Computed values

Sn₄PbSe₅ (I4/mmm), chlorine on the selenium site (Cl_{Se}) (next to 4 Pb and 2 Sn), doped with 10% chlorine
functional: AM05
calculated HOMO-LUMO gap: 0.000 eV

VHfLi₂O₄ (P4/mmm)
functional: PBE+U
density of electronic states g(E) within roughly 0.4 eV on either side of the Fermi level: 0.131 states/eV per atom
spin polarisation of the electronic states near the Fermi level: 55.32 %
max. atomic spin moment m_s: 2.336 μ_B

V₂Mo₂Se₃Te₅ (Pm), ultrathin sheet, 2L
functional: DFT (LDA)
remark: doubtful
WF: 4.93 eV

MgAl7 (R-3m), (11-20) surface, 5.8 Å film
functional: DFT-PBEsol
surface energy σ: 0.99 J/m²